With DD-RSH-CAM, we obtain for CaV2O6 (C2/m) a theoretical E_g (direct) of 6.399 eV.
With DFT (PBEsol), we obtain for Nb₄VRu (P4/mmm, #123) a ρ(300 K) of 16 uOhm cm.
With r2SCAN meta-GGA, we obtain for Si₂CN₄ (Aea2, #41) (applied [001]–[100] shear of +2.25%) (remark: without LO-TO splitting) a highest Γ-point phonon frequency of 2336 cm-1.
With mBJ, we obtain for germanium disulfide (P3₁21, #152) a theoretical E_g (direct) of 2.798 eV.
Calculations on Sr₂NiSi₃ (Pmm2, #25) with r2SCAN meta-GGA yield an e-ph coupling constant of 0.263 and an electron mean free path (EMFP) at 300 K of 8.467 nm.
Calculations on Zn₃Se₂Te (Imm2, #44) with B3LYP yield a theoretical band gap of 2.0 eV.
Calculations on V₅Ge (Cmmm, #65) with BLYP (remark: doubtful: it includes the strain energy of another functional's geometry) yield a formation enthalpy of -0.1 eV/atom.
Calculations on LaCu₂Ag₃ (P6/mmm, #191) with r2SCAN meta-GGA yield a D(E) averaged from about 0.2 eV below to about 0.2 eV above E_F of 0.656 states/eV per atom, a Drude plasma energy ħω_p averaged over directions of 4.872 eV, an unscreened plasma energy in the basal plane of 3.772 eV, a c-axis Drude plasma frequency of 6.539 eV, a product of resistivity and electron mean free path, averaged over directions of 12.07 10⁻¹⁶ Ω m² and a resistivity–mean free path product in the basal plane of 17.50 10⁻¹⁶ Ω m².
Calculations on GaAl2BAs4 (R3m) with GFN1-xTB (tight binding) (remark: without LO-TO splitting) yield a highest Γ-point phonon frequency of 598 cm-1.
Calculations on NiAs-type beryllium selenide with DFT-LDA yield a volume of 14 A^3/atom.
Calculations on ordered In₀.₅Ga₀.₅Se (R3m, #160) with sX-LDA yield a theoretical band gap of 0.0 eV.
With HSE12s, we obtain for ordered LiMg₀.₅Cd₀.₅ (Fm3̄m, #225) a D(E) averaged from about 0.2 eV below to about 0.2 eV above E_F of 0.331 states/eV per atom and a ⟨v_F⟩ of 10.75 10⁵ m/s.
With MS0, we obtain for Ba₃SeTe₂ (P3̄m1, #164) a volume of 42 A^3/atom.
Calculations on SrLaRu₂Ge₂ (P4mm, #99) with DFT (PBEsol) yield a C33 of 56.62 GPa, a C44 of 23.35 GPa, a Drude plasma energy ħω_p averaged over directions of 2.708 eV, an unscreened plasma energy in the basal plane of 2.524 eV, a c-axis Drude plasma frequency of 3.043 eV and a product of resistivity and electron mean free path, averaged over directions of 19.75 10⁻¹⁶ Ω m².
With HSE06 hybrid DFT, we obtain for YGaSi2 (P4/mmm) a D(E) averaged from about 0.2 eV below to about 0.2 eV above E_F of 0.359 states/eV per atom.
With SCAN, we obtain for pyrite-type silica a theoretical band gap of 5.3 eV. In experiments on SiO2 (phase not stated), the band gap is 8.6 eV.
With PET-OMAD-S (machine-learned potential), we obtain for CaMg₃AsSe₂Cl (Immm, #71) a bulk modulus B of 51 GPa.
Calculations on GaBP₂ (P3m1, #156) ((0001) in-plane biaxial strain of +3%) with r2SCAN meta-GGA (remark: without LO-TO splitting) yield a highest Γ-point phonon frequency of 732 cm-1.
With M06-SX, we obtain for ordered Ge₀.₇₅Si₀.₂₅ (P4̄m2, #115) (4 GPa) a theoretical E_g (direct) of 1.154 eV.
Calculations on Mo2AlRh (I4/mmm) with r2SCAN meta-GGA yield a volume of 15 A^3/atom.
Calculations on ordered HfSe₂I₀.₅Br₁.₅ (P1, #1) with MACE-MPA-0+D3(BJ) (machine-learned potential) yield a volume of 28 A^3/atom.
With DFT (PBEsol), we obtain for ZnMoPt6 (P4/mmm) a frequency of the lowest Γ-point optical mode (negative values denote imaginary frequencies) of 91.92 cm-1, a phonon-limited in-plane resistivity ρ_ab at 300 K of 21.66 uOhm cm, a 300 K lattice-scattering resistivity along c of 54.41 uOhm cm, an e-ph coupling constant of 0.273 and an electron mean free path (EMFP) at 300 K of 6.237 nm.
With rVV10, we obtain for HfZrS2Se2 (Cm) (+1% uniaxial strain along [010]) (remark: without LO-TO splitting) a highest Γ-point phonon frequency of 290 cm-1.
Calculations on ordered InCl₀.₄Br₀.₆ (C2/m, #12) with r2SCAN meta-GGA yield a formation enthalpy of -0.8 eV/atom.